Simulation summary

DFT-HSE06 run on monoclinic HfO₂ in P2₁/c, Ta_Hf–C_O complex (remark: C_O–Ta_Hf(+7) may not be converged; shallow levels aren't counted) finished: maximum stable defect charge q = 7 e
DFT-r2SCAN run on Ba₃V₀.₂Nb₁.₈O₈ in R3̄m, random solid solution finished: mean V–O NN distance = 1.72 angstrom, mean Nb–O NN distance = 1.85 angstrom
r2SCAN+rVV10 run on GeAsTe₂ in Pmmm, (111) face, half a plane of AsTe termination above GeTe finished: electron work function = 4.58 eV
DFT-r2SCAN run on LaNiSb in P63/mmc, (0001) surface, ending in half a plane of La over NiSb finished: half the trace of the surface stress tensor (tensile positive) = -0.1 N/m
DFT-HSE06 run on NaY(IO₃)₄ in Cc finished: calculated E_g (monolayer) = 4.71 eV
DFT-r2SCAN run on Sr3NiRhO6 in R-3c finished: nickel site moment = 1.52 μ_B, rhodium site moment = -0.42 μ_B
DD-RSH-CAM run on ScAl₇N₈ in Cm, point defect Al_N, Wyck. 4b, frac. coords. 0.03 0.26 0.18 (remark: further charges may be stable) finished: emission linewidth at 300 K for hole capture by the +2 charge state = 0.59 eV
DFT-HSE06 run on MgNb₃O₈ in Cm, (401̄) face, 1.5 O (out of 2 O) termination above Nb, from the bulk band edges finished: ionization potential (IP) = 4.26 eV
DFT-r2SCAN run on InAlN₂ in Pmc2₁, neutral point defect V_Al, Al-rich regime finished: unrelaxed E_form = 10.45 eV, ΔM_net = 3 μ_B
r2SCAN with HSE06 band edges run on Mg₂CdZnO₄ in I4̄2m, point defect Li_Zn, growth conditions most conducive to defect formation (remark: further charges may be stable) finished: charge-state +1 formation energy (E_F at the VB maximum) = 1.86 eV, charge-state 0 formation energy (E_F at the VB maximum) = 1.69 eV, charge-state -1 formation energy (E_F at the VB maximum) = 2.82 eV
DFT-r2SCAN run on Sr₂Ru₇O₁₈ in P1̄, (001) face, O termination above Ru finished: electron work function = 5.58 eV
DFT-r2SCAN run on CaPd₂P₂ in I4/mmm, aluminum dissolved at low concentration (remark: it replaces P; with a chemical potential of -0.46 eV for the replaced atom) finished: solution energy E_sol (elemental solute reference) = -0.32 eV
r2SCAN with HSE06 band edges run on Mg2C in Fm-3m, Ni on Mg's site (remark: further charges may be stable) finished: triple donor level (+3/+2) above E_v = 0.09 eV, triple donor level (+3/+2) below E_c = 1.31 eV, transition level (+2/0) above E_v = 0.50 eV, transition level (+2/0) below E_c = 0.90 eV, acceptor level (0/−1) above E_v = 0.69 eV, acceptor level (0/−1) below E_c = 0.71 eV
r2SCAN with HSE06 band edges run on La₃GaO₆ in Cmc2₁, point defect V_La, Wyck. 8b, frac. coords. 0.19 0.39 0.04 finished: unpaired-spin count for q = +3 = 0.00, unpaired-spin count for q = +2 = 1, unpaired-spin count for q = +1 = 0.00, unpaired-spin count for q = 0 = 1, unpaired-spin count for q = -1 = 0.00, unpaired-spin count for q = -3 = 0.00
r2SCAN+rVV10 run on CdS₀.₁₁₄Te₀.₈₈₆ in F4̄3m, random solid solution finished: mean Cd–Te NN distance = 2.82 angstrom, mean Cd–S NN distance = 2.58 angstrom
DD-RSH-CAM run on LiTlS in P4/nmm, interstitial Li finished: donor level (+1/0) above E_v = 1.73 eV, donor level (+1/0) below E_c = 0.00 eV
r2SCAN with HSE06 band edges run on cubic ZnIn₂S₄ in Fd3̄m, point defect V_S, growth conditions most conducive to defect formation (remark: further charges may be stable) finished: E_form (E_F at midgap) = 0.58 eV
DD-RSH-CAM run on Sr₃Ta₆Si₄O₂₆ in P6̄2m, point defect Ta_Si (remark: further charges may be stable) finished: donor level (+1/0) above E_v = 6.03 eV, donor level (+1/0) below E_c = 0.34 eV
r2SCAN with HSE06 band edges run on Ga3AlN4 in Pm, Ga vacancy, site 1a at 0.5 0 0.67 finished: acceptor level (0/−1) above E_v = 1.67 eV, acceptor level (0/−1) below E_c = 2.05 eV, double acceptor level (−1/−2) above E_v = 2.10 eV, double acceptor level (−1/−2) below E_c = 1.62 eV, triple acceptor level (−2/−3) above E_v = 2.65 eV, triple acceptor level (−2/−3) below E_c = 1.07 eV
DFT-HSE06 run on hexagonal CdSe, point defect Gd_Cd (remark: 4f levels left out) finished: donor level (+1/0) above E_v = 1.57 eV, donor level (+1/0) below E_c = 0.02 eV
DFT-HSE06 run on LaHI₂ in R3m finished: calculated E_g (monolayer) = 4.25 eV
DFT-HSE06 run on Cs₂Rb₃Br₅ in C2/m, point defect Hᵢ finished: transition level (+1/−1) above E_v = 3.34 eV, transition level (+1/−1) below E_c = 1.86 eV
r2SCAN+U run on BaCrF4 in I4/mcm, (001) surface, ending in half a plane of Cr over 2 F finished: surface energy per unit area = 0.45 J/m^2
r2SCAN+rVV10 run on Ba₈IrPt₃ in R3̄m finished: exfoliation energy normalised by in-plane area = 31.9 meV/Å^2, layer exfoliation energy (ΔE_exf) = 190 meV/atom, single-layer electronic density of states at the Fermi energy = 0.99 per eV per atom, monolayer WF = 2.31 eV, layer thickness z_max − z_min from atomic coordinates = 3.23 angstrom